First-principles data

Task: estimate the SevenNet-0 (machine-learned potential) result for Ag4Ga4Se7S (space group P1).
Answer: mean atomic volume 25.4 Å^3/atom

Q: What does DFT-r2SCAN give for LiRaAgAs2 (space group F222)?
A: The mean atomic volume is 23.7 Å^3/atom.